Calculated properties

Formula & System & Functional & Remark & A_iso(¹⁷O) [MHz] & Principal ¹⁷O HFCC (smallest in magnitude) [MHz] & ¹⁷O hyperfine coupling Ayy (intermediate-magnitude principal value) [MHz] & ¹⁷O hyperfine principal value (largest in magnitude) [MHz] \\
\hline
a-InGaZnO4 & O atom (neighbours Ga at 1.79 Å (which has 3 O), Zn at 1.94 Å (4 O), Zn at 1.95 Å (4 O); 3.01 Å from the defect) at an O vacancy (charge +1; the missing O was bonded to 2 Ga and 1 Zn; nearest metals Ga at 1.7 Å, Zn at 1.9 Å, In at 2.8 Å, Ga at 2.8 Å and In at 3.4 Å) & LAK on r2SCAN geometries & not checked against measurements; a learned potential made the glass; this form is never the stable one in HSE06 & -43.5 & -30.5 & -31.0 & -69.1 \\